Computed values

Nb2VC2 (C2/m) by r2SCAN => density 7.09 g/cm³, formation energy ΔEcp relative to the most competing phases 39 meV/atom, crystal binding energy relative to isolated atoms 7.16 eV/atom, N(EF) 0.41 per eV per atom
LaPd2In2 (P2_1/m, no. 11) by MS2 => mean atomic volume 22.5 A^3/atom
LuPdAl (P-62m) by r2SCAN => heat of formation -0.90 eV/atom
NaGeSb (P6_3mc, no. 186) by r2SCAN => mean atomic volume 27.9 A^3/atom
Li12Ag6In (R-3, no. 148), (02-21)-oriented surface by r2SCAN => surface formation energy 0.67 J m-2
VRhP (Pnma, no. 62) by HSE06 => theoretical direct gap Eg^dir 0.35 eV
ScHf4N5 (Immm, no. 71), (010)-oriented surface by r2SCAN => E_vac − EF 1.99 eV
SrEu7Er8Te16 (R-3m, no. 166) by r²SCAN+rVV10 => K0 55 GPa
Ca7TiSn4Se16 (C2/m, no. 12) by r2SCAN => mean atomic volume 27.7 A^3/atom
AgBi4S7 (Cm, no. 8) by r²SCAN+rVV10 => magnetization M 0.00 Bohr magnetons per atom
AuCu3-type ScIn3 (Pm-3m, no. 221), (100)-oriented surface by r²SCAN+rVV10 => surface formation energy 0.98 J m-2
Y3Zr2N4 (P-3m1, no. 164) by r²SCAN+D4 => energy barrier for interlayer sliding 6.08 meV Å⁻², interlayer sliding barrier (at the harder gap if there are two) 6.08 meV Å⁻²
SmTh3N4 (Pm-3m, no. 221), (100)-oriented surface by r2SCAN => surface formation energy 1.22 J m-2
MgZn7Hf8F48 (R-3) by PBE0 => mean atomic volume 16.3 A^3/atom
CaMg11Al (C2/m) by r2SCAN => magnetization M 0.00 Bohr magnetons per atom
Bi2In3O8 (Pm, no. 6) by r2SCAN => mean atomic volume 14.7 A^3/atom
Ba5Y8Zn4O21 (I4/m, no. 87) by r²SCAN+rVV10 => density 6.20 g/cm³, formation energy ΔEcp relative to the most competing phases -6 meV/atom, crystal binding energy relative to isolated atoms 6.18 eV/atom
CdTi3N2 (P6_3/mmc, no. 194) by r2SCAN => mean atomic volume 12.7 A^3/atom
alpha-Cs2MoO4 (Pnma), (001) surface by r2SCAN => ionization potential (IP) 5.70 eV
Li4NpO5 (I4/m) by HSE06 => highest magnetic moment on any atom 0.95 μ_B, net magnetization 0.00 T, energy change from FM to the most stable non-FM ordering -2 meV per magnetic atom
Sr3Pt3Zn2 (Cmcm, no. 63) by r2SCAN => theoretical band-gap energy 0.00 eV
Cu2ZnGeTe3S (Cm, no. 8), (130)-oriented surface by r2SCAN => surface formation energy 0.40 J m-2
TaV2W2Si10 (I4/mmm, no. 139) by r2SCAN => mean atomic volume 13.3 A^3/atom
V2IrC (P6_3/mmc, no. 194) by r2SCAN => mean atomic volume 11.4 A^3/atom
Ba2Ta2O7 (Cmcm, no. 63) by r2SCAN => shear modulus 67 GPa, elastic modulus 167 GPa
SrCu9Si2 (I41/amd), (210) surface by r2SCAN (remark: on (210), next to Cu and Sr) => r2SCAN dissociative adsorption energy of H2 (adjacent fragments) -0.86 eV
Ta4WSi3 (I4/mcm, no. 140) by r2SCAN => mean atomic volume 15.4 A^3/atom
RbScO2 (P63/mmc) by HSE06 => magnetization M 0.00 Bohr magnetons per atom
CaPdIn (Pnma) by RPBE => DFT-RPBE adsorption energy E_ads of H -0.18 eV
Ca2GdO3 (Immm), (010) surface by r²SCAN+rVV10 => E_vac − EF 3.15 eV
GdSeI (Pmmn, no. 59), (001)-oriented surface by r2SCAN => surface formation energy 0.02 J m-2
orthorhombic perovskite yttrium orthoscandate by HSE06 => theoretical band-gap energy 6.33 eV [experiment: YScO3 (amorphous): band gap = 6.0 eV (film)]